Within r2SCAN+rVV10 on rescaled rev-vdW-DF2 geometries, the B_Si defect in the topmost plane of the Si-terminated (111) surface of NiSi₂ (remark: the same calculation in rev-vdW-DF2 missed its lab check on pure metals) is found to have a ΔE for host + BH₃(g) → host with B in place of one Si + 3/2 H₂(g) + Si(s) of 0.21 eV and a solute segregation energy (zero at the corresponding site 4.6 Å deep, negative where this site is more stable) of -0.25 eV.